Relaxed structures from a DFT study of the step S-H* + SiMe3(NMe2) → S-SiMe3* + HNMe2 on Ge(100)-(2×1), with one SH and one H on each dimer, and every SH on the same side of the row

They can include metastable forms, forms that only their symmetry keeps from distorting, and reference structures, such as a clean host or a free molecule. Many lattices were held, and may come from another functional. Learned potentials proposed many of the starting structures, and made any amorphous part.

A slab (3 C, 56 Ge, 32 H, 4 S and 1 Si atoms), relaxed in r2SCAN+rVV10 with the first 32 atoms held:
96
Lattice="11.3135 0 0 0 11.3135 0 0 0 25" pbc="T T F"
H 3.677 0.849 4.758
H 9.332 0.846 4.752
H 4.809 1.98 4.756
H 10.468 1.982 4.751
H 0.847 3.673 4.751
H 6.505 3.678 4.758
H 1.982 4.81 4.752
H 7.637 4.81 4.756
H 3.674 6.501 4.75
H 9.333 6.506 4.758
H 4.812 7.637 4.751
H 10.465 7.64 4.755
H 0.85 9.334 4.759
H 6.503 9.33 4.751
H 1.98 10.467 4.756
H 7.641 10.466 4.75
Ge 2.828 0 5.688
Ge 8.485 0 5.688
Ge 0 2.828 5.688
Ge 5.657 2.828 5.688
Ge 2.828 5.657 5.688
Ge 8.485 5.657 5.688
Ge 0 8.485 5.688
Ge 5.657 8.485 5.688
Ge 1.414 1.414 7.103
Ge 7.071 1.414 7.103
Ge 4.243 4.243 7.103
Ge 9.899 4.243 7.103
Ge 1.414 7.071 7.103
Ge 7.071 7.071 7.103
Ge 4.243 9.899 7.103
Ge 9.899 9.899 7.103
Ge 11.291 0.022 8.517
Ge 8.505 2.807 8.511
Ge 2.807 2.851 8.517
Ge 0.025 5.634 8.512
Ge 5.633 5.68 8.518
Ge 2.85 8.462 8.511
Ge 8.463 8.508 8.515
Ge 5.677 11.293 8.513
Ge 4.243 1.416 9.85
Ge 7.07 4.238 9.847
Ge 9.903 7.071 9.84
Ge 1.419 9.898 9.845
Ge 9.894 1.419 10.011
Ge 1.419 4.247 10.017
Ge 4.236 7.073 10.017
Ge 7.065 9.897 10.012
Ge 5.657 2.827 11.227
Ge 8.496 5.649 11.205
Ge 0.013 8.473 11.21
Ge 2.84 11.303 11.219
Ge 8.473 0.007 11.467
Ge 11.308 2.839 11.47
Ge 2.827 5.663 11.493
Ge 5.646 8.488 11.481
Ge 1.491 1.345 12.748
Ge 7.139 6.974 12.745
Ge 9.971 9.821 12.734
Ge 6.981 1.483 12.786
Ge 4.334 4.175 12.788
Ge 9.833 4.338 12.78
Ge 1.329 7.15 12.801
Ge 4.166 9.982 12.803
Ge 3.341 2.313 14.037
Ge 7.998 3.321 14.036
Ge 8.981 7.979 14.005
Ge 0.519 10.79 14.002
Ge 5.125 0.529 14.077
Ge 6.216 5.117 14.074
Ge 10.775 6.201 14.071
Ge 2.299 9.014 14.061
H 8.435 2.893 15.45
H 5.496 0.157 15.527
H 11.149 5.83 15.522
H 2.645 8.665 15.524
S 11.22 0.227 16.041
S 2.656 3.046 16.049
S 8.285 8.806 15.976
S 5.521 5.923 16.055
H 7.367 7.831 16.169
H 1.971 1.921 16.335
H 8.818 4.982 16.507
H 10.834 10.34 16.509
H 6.4 2.574 16.562
C 6.196 3.014 17.541
C 8.409 5.178 17.501
Si 6.577 4.837 17.607
H 8.627 6.221 17.746
H 5.142 2.837 17.765
H 8.954 4.541 18.207
H 6.806 2.477 18.275
H 4.806 5.423 19.241
C 5.885 5.581 19.171
H 6.076 6.656 19.221
H 6.352 5.116 20.044

A slab (3 C, 56 Ge, 32 H, 4 S and 1 Si atoms), relaxed in rev-vdW-DF2 with the first 32 atoms held:
96
Lattice="11.3135 0 0 0 11.3135 0 0 0 25" pbc="T T F"
H 3.677 0.849 4.758
H 9.332 0.846 4.752
H 4.809 1.98 4.756
H 10.468 1.982 4.751
H 0.847 3.673 4.751
H 6.505 3.678 4.758
H 1.982 4.81 4.752
H 7.637 4.81 4.756
H 3.674 6.501 4.75
H 9.333 6.506 4.758
H 4.812 7.637 4.751
H 10.465 7.64 4.755
H 0.85 9.334 4.759
H 6.503 9.33 4.751
H 1.98 10.467 4.756
H 7.641 10.466 4.75
Ge 2.828 0 5.688
Ge 8.485 0 5.688
Ge 0 2.828 5.688
Ge 5.657 2.828 5.688
Ge 2.828 5.657 5.688
Ge 8.485 5.657 5.688
Ge 0 8.485 5.688
Ge 5.657 8.485 5.688
Ge 1.414 1.414 7.103
Ge 7.071 1.414 7.103
Ge 4.243 4.243 7.103
Ge 9.899 4.243 7.103
Ge 1.414 7.071 7.103
Ge 7.071 7.071 7.103
Ge 4.243 9.899 7.103
Ge 9.899 9.899 7.103
Ge 8.503 2.809 8.549
Ge 11.293 0.021 8.559
Ge 2.807 2.85 8.556
Ge 0.024 5.635 8.552
Ge 5.634 5.679 8.561
Ge 2.849 8.464 8.552
Ge 8.463 8.507 8.554
Ge 5.674 11.295 8.554
Ge 4.241 1.416 9.935
Ge 7.07 4.236 9.932
Ge 9.904 7.071 9.924
Ge 1.419 9.897 9.932
Ge 9.893 1.42 10.081
Ge 1.422 4.249 10.087
Ge 4.234 7.074 10.09
Ge 7.062 9.895 10.082
Ge 8.5 5.646 11.33
Ge 0.017 8.469 11.338
Ge 2.842 11.3 11.348
Ge 5.656 2.826 11.353
Ge 8.471 0.005 11.57
Ge 11.308 2.841 11.571
Ge 2.829 5.662 11.602
Ge 5.645 8.488 11.589
Ge 1.483 1.352 12.897
Ge 6.986 1.472 12.939
Ge 4.335 4.186 12.945
Ge 9.846 4.333 12.936
Ge 7.133 6.975 12.897
Ge 9.961 9.823 12.884
Ge 1.336 7.14 12.96
Ge 4.176 9.975 12.963
Ge 3.329 2.326 14.229
Ge 8.014 3.307 14.227
Ge 8.965 7.99 14.195
Ge 0.507 10.798 14.194
Ge 5.135 0.521 14.28
Ge 6.218 5.121 14.267
Ge 10.778 6.198 14.274
Ge 2.311 9.002 14.261
H 5.532 0.125 15.743
H 8.472 2.859 15.653
H 11.172 5.803 15.737
H 2.677 8.632 15.74
S 11.169 0.289 16.237
S 2.597 3.11 16.241
S 8.232 8.844 16.163
S 5.504 5.954 16.252
H 7.304 7.854 16.344
H 1.887 1.983 16.527
H 10.778 10.397 16.727
H 6.408 2.568 16.762
H 8.82 4.945 16.762
C 6.149 3.013 17.736
C 8.389 5.177 17.749
Si 6.542 4.843 17.824
H 5.075 2.84 17.905
H 8.608 6.234 17.97
H 6.723 2.469 18.508
H 8.916 4.551 18.491
C 5.824 5.582 19.393
H 4.737 5.417 19.453
H 6.015 6.665 19.456
H 6.291 5.103 20.272

A slab (3 C, 56 Ge, 32 H, 4 S and 1 Si atoms), relaxed in PBEsol with the first 32 atoms held:
96
Lattice="11.3135 0 0 0 11.3135 0 0 0 25" pbc="T T F"
H 3.677 0.849 4.758
H 9.332 0.846 4.752
H 4.809 1.98 4.756
H 10.468 1.982 4.751
H 0.847 3.673 4.751
H 6.505 3.678 4.758
H 1.982 4.81 4.752
H 7.637 4.81 4.756
H 3.674 6.501 4.75
H 9.333 6.506 4.758
H 4.812 7.637 4.751
H 10.465 7.64 4.755
H 0.85 9.334 4.759
H 6.503 9.33 4.751
H 1.98 10.467 4.756
H 7.641 10.466 4.75
Ge 2.828 0 5.688
Ge 8.485 0 5.688
Ge 0 2.828 5.688
Ge 5.657 2.828 5.688
Ge 2.828 5.657 5.688
Ge 8.485 5.657 5.688
Ge 0 8.485 5.688
Ge 5.657 8.485 5.688
Ge 1.414 1.414 7.103
Ge 7.071 1.414 7.103
Ge 4.243 4.243 7.103
Ge 9.899 4.243 7.103
Ge 1.414 7.071 7.103
Ge 7.071 7.071 7.103
Ge 4.243 9.899 7.103
Ge 9.899 9.899 7.103
Ge 11.292 0.021 8.527
Ge 8.504 2.807 8.523
Ge 2.808 2.85 8.526
Ge 0.028 5.633 8.524
Ge 5.632 5.68 8.528
Ge 2.85 8.461 8.524
Ge 8.463 8.508 8.525
Ge 5.677 11.294 8.527
Ge 4.245 1.422 9.877
Ge 7.068 4.24 9.871
Ge 9.905 7.072 9.862
Ge 1.417 9.896 9.87
Ge 9.895 1.416 10.028
Ge 1.426 4.246 10.037
Ge 4.235 7.068 10.038
Ge 7.067 9.895 10.032
Ge 8.499 5.648 11.239
Ge 5.653 2.838 11.272
Ge 0.008 8.476 11.254
Ge 2.844 11.3 11.251
Ge 8.477 0.003 11.497
Ge 11.311 2.835 11.492
Ge 2.833 5.656 11.53
Ge 5.65 8.48 11.506
Ge 1.493 1.343 12.784
Ge 6.985 1.481 12.82
Ge 9.842 4.334 12.813
Ge 7.142 6.97 12.79
Ge 1.331 7.144 12.837
Ge 9.962 9.819 12.797
Ge 4.176 9.975 12.834
Ge 4.337 4.181 12.863
Ge 5.134 0.522 14.116
Ge 3.344 2.295 14.093
Ge 8.008 3.318 14.078
Ge 6.244 5.113 14.14
Ge 10.773 6.199 14.113
Ge 8.98 7.967 14.07
Ge 2.308 9.007 14.098
Ge 0.532 10.784 14.052
H 8.44 2.899 15.515
H 5.516 0.144 15.578
H 11.145 5.813 15.577
H 2.658 8.658 15.577
S 11.295 0.226 16.121
S 2.659 2.952 16.14
S 5.664 5.953 16.147
S 8.31 8.7 16.081
H 7.37 7.698 16.204
H 1.945 1.805 16.357
H 11.056 10.304 16.636
H 6.631 2.509 16.784
H 8.937 4.67 16.847
H 5.08 2.858 17.597
C 6.173 3.002 17.658
Si 6.608 4.813 17.75
C 8.457 5.086 17.75
H 8.705 6.16 17.801
H 6.548 2.488 18.562
H 8.907 4.583 18.625
H 4.743 5.468 19.267
C 5.836 5.605 19.26
H 6.05 6.686 19.302
H 6.247 5.142 20.174
